Calculated properties

According to hybrid DFT (HSE06), the (001) surface of anhydrite (CaSO$_{4}$) (7.0 Å film) has a computed E$_{g}$ (direct) of 7.748 eV.
According to vdW-DF-cx, the (11-20) surface of wurtzite AlN in P63mc (9.4 Å film) has a computed E$_{g}$ (direct) of 3.009 eV. Measurements on bulk AlN (adamantine, P63mc) find a band gap of 6.2 eV (300 K).
According to DFT-PBEsol, ordered Zr$_{0.25}$Ti$_{0.75}$SO in Cm has a calculated density of 3.101 g/cm3, a nearest-neighbor distance averaged over all atoms of 2.024 Å, a unit cell dimension a of 12.96 Å, a cell length b of 3.699 Å, a lattice parameter c of 11.31 Å and a conventional unit cell angle β of 122.5 deg.
According to DFT-PBE, the (10$\bar{1}$0) ordered Cs$_{0.5}$Rb$_{0.5}$Cl surface in P$\bar{3}$m1 (12.0 Å film) (remark: doubtful: it includes the strain energy of another functional's geometry) has a surface formation energy of 0.16 J/m2.
According to DFT (r2SCAN), a V$_\text{Ge}$ (q = 0) center (site 6 of 15) in ordered Sn$_{0.0625}$Ge$_{0.9375}$ in P3m1 (48-atom cell) has a mean outward displacement of first-shell atoms from the defect site of -0.317 Å and a maximum displacement of a host atom from its unrelaxed position of 0.334 Å.
According to DFT (r2SCAN), a sheet of InGa3Te2SeS (remark: doubtful) has an ionisation energy of 5.56 eV.
According to DFT-PBE, a film, in (100) orientation, of NiPt (about 9 Å thick ({111} on the underlying cubic axes)) has an electronic DOS in a window of about ±0.2 eV centered on the Fermi energy of 1.611 states/eV per atom, a spin polarisation near the Fermi level of -64.19 % and a highest spin magnetic moment among all atomic sites of 0.864 μB.
At the PBE+D3(BJ) level, a neutral V-on-Nb antisite (site 3 of 3) in Nb3VSe8 in P3m1 (36-atom cell) shows a mean outward displacement of first-shell atoms from the defect site of -0.067 Å and a maximum displacement of a host atom from its unrelaxed position of 0.070 Å.
At the DFT-PBEsol level, the (001) Cu$_{2}$Zn surface in Cmcm (3.7 Å film) shows a vacuum work function of 4.45 eV.
According to r2SCAN+rVV10, orthorhombic BaF2 in Pnma has a ΔH$_{f}$ of -4.22 eV atom⁻¹. In the lab, BaF2 (Fm-3m) shows a formation enthalpy of -286.9 kcal/mol, or -4.147 eV/atom (single crystal, 298 K).
According to r2SCAN+SOC, the (100) surface of Ga3PBi2 in Imm2 (8.5 Å film) (remark: doubtful: it includes the strain energy of another functional's geometry) has a surface formation energy of 0.43 J/m2.
According to DFT-PBEsol, the (100) Fe$_{2}$AlB$_{2}$ surface in Cmmm (8.7 Å film) has an electronic DOS in a window of about ±0.2 eV centered on the Fermi energy of 0.671 states/eV per atom, a spin polarisation near the Fermi level of -10.92 % and a highest spin magnetic moment among all atomic sites of 1.140 μB.